ZrSiO4 (No. 141), indium substitutional on silicon by DFT (r2SCAN) (remark: this charge state isn't settled) -> indium Bader net charge at a total defect charge of +3 1.93 e, indium Bader net charge at a total defect charge of +2 1.94 e, indium Bader net charge at a total defect charge of -1 1.93 e, indium Bader net charge at a total defect charge of -3 1.04 e
AlGaSb2 (No. 115), indium substitutional on aluminum, ordered phase of the alloy by r²SCAN+rVV10 -> indium Bader net charge at a total defect charge of 0 0.50 e